Crystal  Symmetry  System  Method  Remark  Isotropic ⁹¹Zr hyperfine coupling a [MHz]
monoclinic ZrO2  P21/c  Mg on Zr's site next to Si on Zr's site, charge -1, spin 1/2, about C1 symmetry, nucleus: Zr with 7 O at 2.04 to 2.30 Å, 2.15 Å from the atom with the most spin  r2SCAN on HSE06 geometries  this charge is never the stable one; the isotropic part is numerically unsure by about 3 MHz; the isotropic part lacks core polarization; in a test radical the isotropic part was over 25% off the all-electron value  8.85
m-hafnia  -  Zr<sub>Hf</sub>-H<sub>i</sub> associate, charge 0, spin 1/2, about C1 symmetry, nucleus: Zr with 7 O at 2.14 to 2.25 Å and 1 H at 2.34 Å, part of the defect and with the most spin  DD-PBE0 on HSE06 geometries  hardly checked against measurements for such a metal; this charge is never the stable one; much of the isotropic part may be the PAW potential's error; the isotropic part is numerically unsure by about 3 MHz; the orbital term is left out, and may be large; the isotropic part lacks core polarization  87.8
HfZrO<sub>4</sub> (HZO)  Pc  Al<sub>Zr</sub>-W<sub>Hf</sub> associate, polar orthorhombic phase, Hf and Zr in alternate (001) planes, charge -2, spin 3/2, about C1 symmetry, nucleus: Zr with 7 O at 2.05 to 2.24 Å, 3.42 Å from the atom with the most spin  HSE  hardly checked against measurements for such a metal; the isotropic part is numerically unsure by about 3 MHz; the isotropic part lacks core polarization  -5.68